Calculated properties

## Rb$_{2}$LiFeMo$_{3}$O$_{12}$ (space group Pnma, orthorhombic)
r2SCAN+U results
magnetic moment: 0.00 μB per atom

## MoClF$_{2}$ (space group Cc, monoclinic)
r2SCAN+U results
magnetic moment: 0.00 μB per atom

## Na$_{4}$Mn$_{3}$Si$_{2}$O$_{9}$ (space group Cm, monoclinic)
r2SCAN+U results
magnetic moment: 0.00 μB per atom

## CaBeAs$_{2}$ (space group P2$_{1}$/m, monoclinic)
r2SCAN meta-GGA results
magnetic moment: 0.00 μB per atom